Simulation summary

crystal & space group & method & heat of formation [eV/atom] & experiment \\
\hline
dibismuth tritelluride & R3m & HSE06+D3 & -0.24 & Bi2Te3 (R-3m): formation enthalpy -17.9 kcal/mol (298 K, EMF) \\
Ac2CdSe4 & Fd-3m & r²SCAN+rVV10 & -1.74 & - \\